In2Ga4Te3S3 [Cm]
functional: r²SCAN+D3(BJ)
shortest Ga–neighbor distance in the first coordination shell: 2.318 angstrom
longest Ga bond length in the first coordination shell: 2.703 angstrom

Al4 Ga1 N8 Sc3 [Cm, No. 8]
functional: HSE06
shortest Ga–neighbor distance in the first coordination shell: 1.912 angstrom
longest Ga bond length in the first coordination shell: 2.028 angstrom

C2H12Ga2N2 [P2_1/c, No. 14]
functional: HSE06+D3
shortest Ga–neighbor distance in the first coordination shell: 1.570 angstrom
longest Ga bond length in the first coordination shell: 1.584 angstrom

Al8 As1 Ga2 P4 Sb5 [C2, No. 5]
functional: HSE06
shortest Ga–neighbor distance in the first coordination shell: 2.440 angstrom
longest Ga bond length in the first coordination shell: 2.612 angstrom

Br2 Ga1 I1 [C2/m, No. 12]
functional: r²SCAN+D3(BJ)
shortest Ga–neighbor distance in the first coordination shell: 2.274 angstrom
longest Ga bond length in the first coordination shell: 2.476 angstrom

Al1 Ga7 N4 P4 [P3m1, No. 156], +2.25% shear strain between [0001] and [11-20]
functional: r2SCAN
remark: doubtful: the differences between the cells may be largely numerical noise or rounding
shortest Ga–neighbor distance in the first coordination shell: 1.942 angstrom
longest Ga bond length in the first coordination shell: 2.356 angstrom

Ga2 Mg1 S1 Se3 [P1, No. 1]
functional: HSE06
remark: doubtful: two programs disagree under PBEsol
shortest Ga–neighbor distance in the first coordination shell: 2.296 angstrom

Sr3Ga2As4 [C2/c]
functional: HSE06
shortest Ga–neighbor distance in the first coordination shell: 2.472 angstrom
longest Ga bond length in the first coordination shell: 2.548 angstrom

Cr2 Ga1 Na1 O8 [C2/m, No. 12]
functional: HSE06
shortest Ga–neighbor distance in the first coordination shell: 1.969 angstrom
longest Ga bond length in the first coordination shell: 1.975 angstrom

Ga2 Ni1 S4 [C2/m, No. 12]
functional: rev-vdW-DF2
shortest Ga–neighbor distance in the first coordination shell: 2.237 angstrom
longest Ga bond length in the first coordination shell: 2.342 angstrom

Ga4Al3In3P4Sb6 [Cm]
functional: HSE06
shortest Ga–neighbor distance in the first coordination shell: 2.369 angstrom
longest Ga bond length in the first coordination shell: 2.634 angstrom

In2Ga3P4As [Cm]
functional: HSE06
shortest Ga–neighbor distance in the first coordination shell: 2.360 angstrom
longest Ga bond length in the first coordination shell: 2.448 angstrom